Computed values

B3LYP-D4/C-PCM with no outer waters predicts that [Cd(OH)4]2- (solvent: water) (singlet, tetrahedral structure) (remark: a structure keeps a stray imaginary mode) has a O-H bond length of the most positive H of 0.968 Å, a zero-point energy of 117.7 kJ/mol, a harmonic wavenumber of the symmetric stretch of the bonds to Cd of 382 cm-1 and a coordination number of Cd of 4.